Computed values

hydroxylated α-cristobalite SiO₂(101) (single silanols, 4.9 OH/nm²), band of the C-C stretch of CH3 bonded to C (mixed with the skeletal bend at C bonded to three C and Hf; 2 modes per cell) at the reacting site after the step O-H* + Hf(MeCp)2Me(OMe) → O-Hf(MeCp)2Me* + MeOH, supercell cross-section 1.6 nm²
functional: rev-vdW-DF2
remark: such values missed their lab check in r2SCAN+rVV10; the product may have lower forms
ω_harm (intensity-weighted mean): 627 cm^-1

hydroxylated m-HfO₂(1̄11) (2.3 terminal OH and 2.3 μ-OH per nm²), band of the antisymmetric Hf-O stretch of O bonded to three Hf and Mo (mixed with the Hf-O stretch of O bonded to Hf and Mo; Mo-O stretch of O bonded to three Hf and Mo; one mode per cell) at the reacting site after the step O-H* + MoO2Cl2 → O-MoO2Cl* + HCl, supercell cross-section 1.3 nm²
functional: GGA-PBEsol
remark: such values missed their lab check in r2SCAN+rVV10; the product may have lower forms; less sure, as it couples to atoms that were held
harm. freq.: 526 cm^-1

otherwise H-covered Ge(110), band of the bend of GeH bonded to three Ge (2 modes per cell) beside the reacting site before the step PH3(g) → PH2* + H* (at two bonded surface atoms (bare Ge and bare Ge)), 1.4 nm² cell
functional: r2SCAN+rVV10
ω_harm (intensity-weighted mean): 579 cm^-1
harmonic wavenumber ν̃ of the deuterated analogue (D instead of H): 413 cm^-1

Si(100)-(2×1) with the dangling bond of each dimer atom saturated by H, band of the Mo-Si stretch of Si bonded to Mo and three Si (mixed with the motion of the slab's own bonds; one mode per cell) at the reacting site after the step Si-H* + Mo(NtBu)2(NMe2)2 → Si-Mo(NtBu)2(NMe2)* + HNMe2, supercell cross-section 1.2 nm²
functional: GGA-PBEsol
remark: the product may have lower forms
harm. freq.: 373 cm^-1

(0001)-oriented β-Si₃N₄ with 6.0 NH₂ and 6.0 NH surface species per nm², loss peak (mostly the N-H stretch of hydrogen-bonded NH2 bonded to Hf and Si; the lower in wavenumber of 2 such) in the infrared difference spectrum (after less before, reacting groups only, field normal to the surface, 20 cm-1 line width) of the step N-HfCl2(NH2)* + NH3 → N-HfCl(NH2)2* + HCl (earlier: HfCl4 binds at N-H and loses Cl as HCl, then NH3 replaces the grafted group's Cl with NH2, releasing HCl), supercell cross-section 1.5 nm²
functional: r2SCAN+rVV10
remark: such values missed their lab check in r2SCAN+rVV10; the product may have lower forms
harm. freq.: 3196 cm^-1

wurtzite AlN in P6₃mc, Be_{Al}–Hᵢ center, charge 0, C3v symmetry, local vibrational mode: the only one, mainly a stretch of N-H
functional: HSE06 at r2SCAN's lattice
harm. freq.: 3583 cm^-1

hydroxylated α-Al2O3(0001), with 15.3 bridging OH per nm², band of the Al-O stretch of OH bonded to two Al (one mode per cell) at the reacting site before the step O-HfCl3* + H2O → O-HfCl2(OH)* + HCl (earlier: HfCl4 binds at O-H and loses Cl as HCl), 1.4 nm² cell
functional: r2SCAN+rVV10
remark: such values missed their lab check in r2SCAN+rVV10; less sure, as it couples to atoms that were held
harm. freq.: 701 cm^-1
harmonic wavenumber ν̃ of the deuterated analogue (D instead of H): 665 cm^-1

zinc-blende InP in F4̄3m, point defect P_{In}, charge +1, Td symmetry, local vibrational mode: the 3rd highest of 4, mostly of atoms other than the defect's P, in a phonon gap
functional: r2SCAN meta-GGA
remark: its lab check passed, but had no case like this; the structure changed as it relaxed; the cell may be too small; less sure, as it changed much with one k-point
harm. freq.: 249 cm^-1

a-InGaZnO₄ surface at a coverage of 6.9 OH/nm², band of the Hf-O stretch of OH bonded to Hf and In (one mode per cell) at the reacting site before the step O-HfCl3* + H2O → O-HfCl2(OH)* + HCl (earlier: HfCl4 binds at O-H and loses Cl as HCl), supercell cross-section 1.2 nm²
functional: GGA-PBEsol
remark: such values missed their lab check in r2SCAN+rVV10; one small patch, and a learned potential made the glass; other bonds also changed, which the equation doesn't show
harm. freq.: 609 cm^-1

m-ZrO₂, N_{O}–Y_{Zr} center, charge +3, at a 3-fold site of O, C1 symmetry, local vibrational mode: the 2nd highest of 2, an asymmetric O-N-O stretch
functional: RPBE at r2SCAN's lattice
remark: its lab check passed, but had no case like this
harm. freq.: 909 cm^-1

molybdenite (MoS₂) in P6₃/mmc, Se_{S}–Hᵢ center, 2H polytype, at the measured lattice, charge -1, Cs symmetry, local vibrational mode: the highest of 3, mainly a stretch of S-H
functional: RPBE
remark: rough, as the stretch pulls hard on its neighbours
harm. freq.: 1599 cm^-1

Ir(111), with a quarter layer of O in fcc hollows (2×2), band of the symmetric C-H stretch of CH3 bonded to C (one mode per cell) at the reacting site after the step Ru(EtCp)2 → C14H17Ru* + H* (Ru(EtCp)2 dissociates at a C-H bond of an ethyl's CH3), 1.0 nm² cell
functional: GGA-PBEsol
remark: such values missed their lab check in r2SCAN+rVV10; the product may have lower forms
harm. freq.: 2945 cm^-1

clean Rh(111), band of the symmetric Hf-Cl stretch of Cl bonded to Hf and Rh (one mode per cell) at the reacting site after the step HfCl4 → HfCl3* + Cl*, supercell cross-section 1.0 nm²
functional: rev-vdW-DF2
remark: such values missed their lab check in r2SCAN+rVV10; the product may have lower forms
harm. freq.: 306 cm^-1

cubic CaF₂, point defect Hᵢ, charge +1, D2h symmetry, local vibrational mode: the 3rd highest of 3, a bend or wag of H across its bonds to F and F
functional: HSE06 at r2SCAN's lattice
harm. freq.: 1067 cm^-1

zinc-blende SiC, B_{C}–B_{Si} center, 3C polytype, charge -1, C3v symmetry, local vibrational mode: the 2nd highest of 2, 2-fold degenerate, in a phonon gap
functional: PBEsol at r2SCAN's lattice
remark: its lab check passed, but had no case like this
harm. freq.: 716 cm^-1

wurtzite GaN, Al_{Ga}–Nᵢ center, charge 0, C1 symmetry, local vibrational mode: the highest of 6, mainly a stretch of N-N
functional: r2SCAN meta-GGA
harm. freq.: 1242 cm^-1
ν̃_harm (¹⁴N → ¹⁵N at the defect's N): 1219 cm^-1
harmonic vibrational wavenumber after ¹⁴N → ¹⁵N isotopic substitution of one N atom 1.37 Å from the defect's N: 1224 cm^-1

clean Mo(110), band of the symmetric C-H stretch of CH2 bonded to C and three Mo (one mode per cell) at the reacting site after the step ZnEt2 → ZnEt* + Et*, supercell cross-section 1.1 nm²
functional: GGA-PBEsol
remark: such values missed their lab check in r2SCAN+rVV10; the product may have lower forms
harm. freq.: 2522 cm^-1

hexagonal La₂O₃ in P3̄m1, Hf_{La}–Si_{La} center, charge +2, at a 4-fold site of O, C1 but nearly Cs symmetry, local vibrational mode: the 3rd highest of 4 found about its light atoms, mainly a stretch of O-Si
functional: PBEsol at r2SCAN's lattice
remark: its lab check passed, but had no case like this
harm. freq.: 790 cm^-1

MgO in Fm-3m, B on Mg's site next to B on Mg's site, charge +2, Ci symmetry, local vibrational mode: the 2nd highest of 8, shared by the defect's B and B
functional: RPBE at r2SCAN's lattice
remark: its lab check passed, but had no case like this
harm. freq.: 1187 cm^-1

clean Ru(0001), band of the symmetric Ga-C stretch of CH3 bonded to Ga (one mode per cell) at the reacting site after the step GaMe3 → GaMe2* + Me*, supercell cross-section 1.0 nm²
functional: rev-vdW-DF2
remark: such values missed their lab check in r2SCAN+rVV10; the product may have lower forms
harm. freq.: 487 cm^-1

zinc-blende CdTe in F4̄3m, V_{Cd}–Hᵢ center, charge +1, Cs symmetry, local vibrational mode: the 3rd highest of 3 found about its light atoms, a bend or wag of H across its bond to Te
functional: RPBE at r2SCAN's lattice
harmonic vibrational frequency (64-site supercell, single k-point): 366 cm^-1

zinc-blende GaAs, O_{As}–Hᵢ center, charge +2, Cs symmetry, local vibrational mode: the highest of 5, mainly a stretch of O-H
functional: HSE06 at r2SCAN's lattice
harmonic vibrational frequency (64-site supercell, single k-point): 3692 cm^-1

wurtzite ZnO in P63mc, N on O's site next to a vacancy of Zn, charge -2, Cs symmetry, local vibrational mode: the highest of 3
functional: r2SCAN meta-GGA
remark: its lab check passed, but had no case like this
harm. freq.: 661 cm^-1
ν̃_harm (¹⁴N → ¹⁵N at the defect's N): 642 cm^-1

bixbyite In₂O₃, C_{O}–F_{O} center, charge -1, C1 symmetry, local vibrational mode: the highest of 3
functional: HSE06 at r2SCAN's lattice
remark: its lab check passed, but had no case like this
harm. freq.: 753 cm^-1